formula, space group, theory, remark, "E_mix (ref. LaS and ScS, both Fm-3m) [meV/atom]"
La2ScS3, Immm, AM05, doubtful: it includes the strain energy of another functional's geometry, 76.83
LaSc2S3, Immm, SCAN, doubtful: it includes the strain energy of another functional's geometry, 83.38